First-principles data

Compound	Space group	Case	Functional	Energy of formation [eV]
Hf₅TiC₃N₃	P3m1, no. 156	V_N[0] center (site 3 of 3), 36-atom cell, from the pure elements	SevenNet-0 (machine-learned potential)	3.6